Calculated properties

HSE06 run on B4PAs2Sb (R3m), +1% biaxial strain in the (11-20) plane, other dimensions held finished: lowest optical phonon at the zone centre (negative if imaginary) = 95.55 cm⁻¹
PBEsol+DMFT run on rhombohedral MgTiO3 (R3c, rhombohedral), same cell size and shape as MgSnO3 finished: largest lasting moment of a d shell in the paramagnet = 0.019 μB, largest instantaneous moment of a d shell = 1.169 μB